DFT results

Formula	Space group	Case	Theory	Remark	Result
ordered In$_{0.375}$Ga$_{0.375}$Al$_{0.25}$As	Pm	-	GGA-PBEsol	doubtful: the gap is so narrow that the bands may be inverted	hole effective mass (harmonic mean over directions) 0.060 m₀
InGaAl2Sb4	Pm	Hg substituting for Al (site 1 of 2), 1 in 8	GGA-PBE	-	computed energy of the lowest unoccupied state relative to the highest occupied state 0.000 eV
ordered Hf$_{0.25}$Ti$_{0.75}$N	Cmmm	Bi substitutional on Ti (site 1 of 2), 1 out of 12	PET-OMat-S (machine-learned potential)	-	ΔE$_{sub}$ 8.03 eV
MnGaGe	P4/nmm	(001) surface plane, 11.7 Å thick film	GGA-PBE	-	D(E) averaged from about 0.2 eV below to about 0.2 eV above E$_F$ 0.503 states/eV per atom; largest on-site spin moment 2.195 μ_B
chalcopyrite MgSnAs2	I-42d	(110) surface, 8.6 Å film	HSE06@PBE	-	CBM depth below vacuum 4.05 eV
ZrSiO$_4$	I4$_1$/amd	(110) surface plane, 7.0 Å thick film	HSE06@PBE	-	valence band maximum below the vacuum level 9.04 eV
Si$_2$CGe	R3m	Al substitutional on Si (next to 1 Ge and 3 Si), 1 out of 14	GFN1-xTB (tight binding)	-	D(E) averaged from about 0.4 eV below to about 0.4 eV above E$_F$ 0.239 states/eV per atom
HfSi$_4$C$_5$	I$\bar{4}$	(100) surface plane, 14.1 Å thick film	MS2	doubtful: it includes the strain energy of another functional's geometry	specific surface energy 3.69 J/m^2